r2SCAN gives BaMgCu (P4/nmm) a compression modulus of 15 GPa. r2SCAN predicts that Cs₂La₄Y₂Ge₅Se₇ (P1) has a compression modulus of 34 GPa. r2SCAN predicts that NiB (P4₂/nmc) has a compression modulus of 277 GPa. r2SCAN predicts that delafossite AgAlO₂ (R3̄m) has a compression modulus of 175 GPa.